Calculated properties

ωB97M-V//r2SCAN+rVV10 predicts that the ligand transfer Cl* + Al(CH3)3 → CH3* + AlCl(CH3)2, which hands CH3 to a top Ga atom (originally bonded to 3 N and 2 Cl) on GaN(0001) at θ(Cl) = 0.75 ML with respect to top-layer Ga (1.05 nm² cell) (remark: not checked against measurements; the polar slab has an unscreened field) has a binding energy of the reactant on the surface before reaction (negative if bound) of -0.75 eV and a reaction energy before product desorption, relative to the separated reactants of -1.17 eV.
GGA-PBEsol gives wurtzite ZnO with Ca on 25% of the cation sites ((0001) film at -2% biaxial strain, one quasi-random Zn36Ca12O48 cell, single domain) (remark: not checked against measurements) an e33 of 1.26 C/m2, an e31 of -0.68 C/m2, an e15 of -0.53 C/m2 and a piezoelectric stress constant e31,f of a clamped thin film of -1.43 C/m2.
harmonic transition-state theory on optB88-vdW//rev-vdW-DF2 predicts that the reaction Ni(acac)2* → Ni(CH3C(O)CHC(CH2)O)(acac)* + H* on Ni/Si-terminated NiSi(111) precovered with 2.6 N(CH3)2 per nm² (1.54 nm² cell, acac: acetylacetonate) (remark: the same calculation in rev-vdW-DF2 missed its lab check on clean surfaces' barriers; a lower path, on which other bonds change too, may exist; only an estimate, as no saddle converged; may be too fast, as any rise to the separated fragments isn't counted) has a log10 of the reactive sticking probability at 300 °C, assuming no blocking by the layer of -9.5.
r2SCAN+rVV10 gives an unsupported (-111) nanosheet comprising 6 cationic layers of m-Hf0.5Zr0.5O2 (P21/c) (Hf and Zr in alternate planes, 2×1 cell, bare, doped with 1 Si for Hf per 88 Å² cell, dopants in the second cation layer) (remark: not checked against measurements) a mean Si ECoN of 3.9, an average length of the bonds formed by silicon of 1.673 Å, an avg. Si partial charge (Bader) of 3.19 e and an average bond vector change in regions remote from the dopants of 0.02 Å.